Crystal & Case & Method & Zero-point energy [eV] \\
\hline
gaseous AlMe(acac) & name: (acetylacetonato)(methyl)aluminium & ωB97X-D3(BJ) & 4.080 \\